{"formula": "[Ga(CH3S)(H2O)5]²⁺(aq)", "case": "octahedral, singlet, ligand bound by 1 thiol S; ligand, in any protonation state: methanethiolate", "xc": "B3LYP-D4/C-PCM with no outer waters", "bond length from Ga to the ligand's thiol S [Å]": 2.266, "shortest Ga–OH2 bond length [Å]": 2.050, "largest Ga–O_w bond distance [Å]": 2.077}